Simulation summary

compound & functional & remark & activation barrier from reactants adsorbed at infinite separation [eV] \\
\hline
reaction of adsorbed MoOCl$_{4}$ with adsorbed Si(CH$_{3}$)$_{3}$ to form adsorbed MoOCl$_{3}$ and SiCl(CH$_{3}$)$_{3}$ on Mo(110) & rev-vdW-DF2 & this method missed its lab check; the barrier may be far too high, as the path may not begin at the reactant's lowest pose; only an estimate, as no saddle converged & 2.29 \\
elementary step CH$_{3}$NC(CH$_{3}$)NC* + O* → CH$_{2}$NC(CH$_{3}$)NC* + OH* on Ru(0001) & optB88-vdW//rev-vdW-DF2 & the same calculation in rev-vdW-DF2 missed its lab check & 1.43 \\
cyclo[CCCH$_{2}$CH$_{2}$CCCH$_{2}$CH](ads) + O(ads) → cyclo[CCCH$_{2}$CHCCCHCH$_{2}$](ads) + OH(ads) on Ir(211) & r2SCAN+rVV10//rev-vdW-DF2 & the same calculation in rev-vdW-DF2 missed its lab check & 1.76 \\
the reaction CH2CCCHCHC* + O* → CHCCCHCHC* + OH* on Rh(211) & rev-vdW-DF2 & this method missed its lab check & 1.20 \\